We ran DFT-r2SCAN on a neutral N vacancy (next to 1 Cr and 5 Ti) in Ti4CrCN4 (C2/m) (30-atom cell) (remark: not the ground state) and found that its electronic density of states near the Fermi level (within about 0.4 eV) is 0.380 states/eV per atom, its near-EF spin polarization is 2.55 %, its total magnetic moment per cell is 5.806 μB and its largest atomic spin magnetic moment is 2.483 μB.
When neutral antisite Sc on the Hf sublattice (Sc_Hf) in tetragonal Sc-Hf-Ni compound Sc₄HfNi₅ (P4/mmm) (40-atom cell) is calculated with N12, the electronic density of states near the Fermi level (within about 0.4 eV) is 0.755 states/eV per atom.